| Crystal | System | Theory | Remark | Position of the band's lowest-lying mode in the harmonic approximation [cm-1] | Position of the band's highest-lying mode in the harmonic approximation [cm-1] |
|---|---|---|---|---|---|
| (101) surface of low cristobalite (SiO2) carrying 2.4 Me3SiO and 2.4 OH groups per nm² | band of the bend of OH bonded to Si (mixed with the rock of CH3 bonded to Si; Si-O stretch of OH bonded to Si; 2 modes per cell), lateral cell size 1.6 nm² | r2SCAN+rVV10 | such values missed their lab check in r2SCAN+rVV10; one of several forms of this termination; less sure, as it couples to atoms that were held | 842 | 848 |